{"formula": "NaSbTe2", "sg": "R-3m, #166", "case": "uniaxial strain ∥ [0001]: +3.6%", "xc": "CHGNet 0.3.0 (machine-learned potential)", "remark": "without LO-TO splitting", "highest-frequency Γ mode without LO–TO splitting [1/cm]": 108}